DFT results

* SiF₂I_ads → SiFI_ads + F_ads on silicon-terminated TaSi₂(101̄2): optB88-vdW//rev-vdW-DF2 (remark: not checked against measurements) energy of reaction with all species adsorbed separately 0.50 eV
* hydroxylated (1̄11) surface of monoclinic HfO₂ with 2.3 terminal and 2.3 bridging OH groups per nm², Si atom (bonded to H and 3 N) of intact adsorbed SiH(NMe2)3, 0.76 nm⁻² coverage: r²SCAN ΔSCF on r²SCAN+rVV10 geometries (remark: its lab check passed, but had no case like this) Si 2p3/2 binding energy (referenced to the vacuum level of the adsorbate-free surface, calibrated to one measured line) 106.53 eV
* H at an interstitial site in low-density amorphous InGaZnO₄, ρ = 5.24 g cm⁻³, charge state +1, H forms a hydroxyl on an O with one Zn (1.97 Å) and two In neighbours (2.12, 2.49 Å), nearest other O 2.35 Å from H: r²SCAN (remark: a learned potential made the glass; this method's wavenumbers just missed their lab check) O-H stretching frequency in the harmonic approximation 3588 cm-1, d_O-H 0.975 Å, H Bader charge 0.60 e
* SiCH3 on the (110) surface of tungsten: rev-vdW-DF2 shortest Si-W distance (adsorbate Si, surface W) 2.47 Å, intra-adsorbate C–H bond length 1.10 Å, intra-adsorbate C–Si bond length 1.88 Å
* CoAl (Pm-3m), free-standing 1.2 nm thick (110) film, 6 atomic layers, with 8.9 H atoms/nm² adsorbed in an ordered layer on the top face, 300 K, current along [001]: GGA-PBEsol (remark: not checked against measurements) ballistic conductance per unit width G/W 8.40 G₀/nm, Sharvin conductance per unit area 0.543 ×10¹⁵ S/m², ballistic conductance per unit area normalised by its bulk value 1.12, conductivity ratio σ/σ_bulk assuming equal, constant relaxation times 0.877, ballistic conductance relative to the clean film along the same crystal direction 0.811
* amorphous phase of In-Ga-Zn-O with 1:3:6 cation stoichiometry, O atom (bonded to 1 In and 3 Zn at 1.94 to 2.13 Å), melt-quench model no. 1, without defects: HSE06 on r²SCAN geometries (remark: such values missed their lab check; a learned potential made the glass) ¹⁷O C_Q -2.07 MHz
* Al(NMe2)3 adsorbed on α-cristobalite SiO2(101) with 2.4 OSiMe3 and 2.4 OH per nm², coverage 0.61 per nm², intact: r²SCAN+rVV10 (remark: distant slab atoms move, so it may depend on the cell's size; one of several forms of this termination) deformation energy of the substrate 0.43 eV, deformation energy of the adsorbate 0.10 eV, adsorbate-surface interaction energy E_int at the adsorbed geometry -1.46 eV, non-local van der Waals contribution to the adsorption energy -0.77 eV
* Ta (tantalum metal) (Im3̄m), free-standing (110) nanofilm (thickness 1.4 nm), 6 monolayers, 300 K, transport along [001]: RPBE on rescaled r²SCAN geometries (remark: not checked against measurements) ballistic conductance per unit width G/W 29.3 G₀/nm, Sharvin conductance per unit area 1.60 ×10¹⁵ S/m², ballistic conductance per unit area normalised by its bulk value 0.918, conductivity ratio σ/σ_bulk assuming equal, constant relaxation times 0.840
* dissociation of adsorbed SiH₃SiHSiH₃ into adsorbed SiH₃SiH and SiH₃ on the Si-terminated NbSi₂(101̄2) surface: harmonic transition-state theory on rev-vdW-DF2 (remark: this method missed its lab check on barriers) log10 of the forward rate coefficient in s⁻¹ at 200 °C 10.2, log10 of the forward rate coefficient in s⁻¹ at 300 °C 10.7, log10 of the forward rate coefficient in s⁻¹ at 400 °C 11.0, log10 k_b (s⁻¹ per site, unit coverages) at 300 °C 6.7
* gas-phase ion-pair formation e⁻ + InH2(OEt) → InH2⁻ + OEt⁺ (rearranged) + e⁻: PBE0-D3(BJ)//ωB97X-D3(BJ) (remark: not checked against measurements) reaction threshold energy from thermochemistry at 0 K 8.19 eV
* gaseous YHEt2, name: diethylhydridoyttrium: CCSD(T)//ωB97X-D3(BJ) (remark: not checked against measurements) IP_vert 8.17 eV, adiabatic ionization energy (AIE) including structural rearrangement of the cation 7.33 eV, AEA (anion rearranges) 0.61 eV, vertical electron detachment energy of the rearranged anion 0.94 eV
* the gas-phase reaction SiI3OCH(CH2N(CH3)2)(CH3) → SiI2OCH(CH2N(CH3)2)(CH3) + I: optB88-vdW//PBE0-D3(BJ) ΔH_r(T = 298 K) 232.1 kJ/mol